HISS + transition-state theory with r²SCAN prefactors gives interstitial hydrogen in low-density amorphous InGaZnO4 (4.75 g/cm³) (sample average) (remark: a learned potential made the glass; the activation energy is too high, to judge by measurements) a log10 of the defect diffusion coefficient in cm²/s for charge state +1 at 100 °C of -21.9, a log10 of the defect diffusion coefficient in cm²/s for charge state +1 at 200 °C of -17.6, a log10 of the defect diffusion coefficient in cm²/s for charge state +1 at 300 °C of -14.8 and a log10 of the defect diffusion coefficient in cm²/s for charge state +1 at 400 °C of -12.9.